Computed values

When a W-for-Hf substitution (WHf) in HfO2 (Pca2_1) (charge +1, spin 1/2, about C1 symmetry, nucleus: W with 7 O at 1.93 to 2.20 Å, part of the defect and with the most spin) is calculated with HSE06 hybrid DFT (remark: transition-metal guests' couplings missed their lab check; the electron may be partly the host's own; the orbital term is left out, and may be large; the isotropic part lacks core polarization; in a test radical the isotropic part was over 25% off the all-electron value), the b(¹⁸³W) (hyperfine tensor with A∥ = a + 2b) is -33.9 MHz.
We ran HSE06 hybrid DFT on a defect pair of a W-for-Hf substitution and an Al-for-Zr substitution (WHf–AlZr) in HfZrO4 (Pc) (polar orthorhombic phase, Hf and Zr in alternate (001) planes, charge -1, spin 1, about C1 symmetry, nucleus: W with 7 O at 2.02 to 2.27 Å, part of the defect and with the most spin) (remark: transition-metal guests' couplings missed their lab check; the orbital term is left out, and may be large; the isotropic part lacks core polarization; in a test radical the isotropic part was over 25% off the all-electron value) and found that its b(¹⁸³W) (hyperfine tensor with A∥ = a + 2b) is 8.87 MHz.